DFT results

HSE06 predicts that rhombohedral Pd3Se2 (No. 155) has a DOS near EF (about ±0.4 eV) of 0.293 states/eV per atom.
HSE06 predicts that S-site F (next to 2 Hf and 1 Sb) in a sheet of HfSbS4 (sublattice concentration 1/24) has a DOS near EF (about ±0.4 eV) of 0.129 states/eV per atom.
r2SCAN predicts that orthorhombic GaInCu4Zr10 (No. 65) has a DOS near EF (about ±0.4 eV) of 0.834 states/eV per atom and an enthalpy of mixing ΔH_mix from the I4/mmm end members Zr5Cu2In and Zr5Cu2Ga of 4.564 meV atom⁻¹.
r2SCAN+SOC gives a neutral Te vacancy defect (site 2 of 2) in monoclinic BiAg5Te6 (No. 12) (36-site supercell) (remark: doubtful: the cells may differ in a second way, such as a distortion that only some of them made, so their differences needn't come from the stated change) a DOS near EF (about ±0.4 eV) of 0.473 states/eV per atom.
HSE06 predicts that tetragonal Pt5Ag4 (No. 139) has a DOS near EF (about ±0.4 eV) of 0.500 states/eV per atom.
MGGAC predicts that triclinic In6As5Sb (No. 2) has a DOS near EF (about ±0.4 eV) of 0.413 states/eV per atom.
HSE06 gives a neutral Cu vacancy defect in rhombohedral CuNiCo4 (No. 146) (24-site supercell) (remark: doubtful: the cells may be in different spin or electronic states, so their differences needn't come from the stated change) a DOS near EF (about ±0.4 eV) of 0.252 states/eV per atom, a near-EF spin polarization of -17.90 %, a net spin magnetic moment per cell of 34.99 μB and a largest local magnetic moment (spin contribution) of 2.205 μB.
r2SCAN gives a neutral Hf vacancy (6-fold site) in Hf3C2Si (P63/mmc) (36-atom cell) a DOS near EF (about ±0.4 eV) of 0.238 states/eV per atom.
r2SCAN gives Cd substituting for Pd in PdNi6 (I4/mmm) (1 in 5) a DOS near EF (about ±0.4 eV) of 1.163 states/eV per atom, a near-EF spin polarization of -73.54 %, a net spin magnetic moment per cell of 23.2 μB and a largest local magnetic moment (spin contribution) of 0.825 μB.
r2SCAN predicts that cubic CuNiYMg (No. 216) has a DOS near EF (about ±0.4 eV) of 0.645 states/eV per atom.
HSE06 predicts that a neutral Cu vacancy defect (next to 7 Al and 3 Cu) in monoclinic Al7Cu5Zr (No. 5) (26-site supercell) has a DOS near EF (about ±0.4 eV) of 0.212 states/eV per atom.
r2SCAN+SOC predicts that Sn-site Sb (5-fold site) in orthorhombic Sn2Rh2Sr (No. 67) (sublattice concentration 1/12) has a DOS near EF (about ±0.4 eV) of 0.575 states/eV per atom.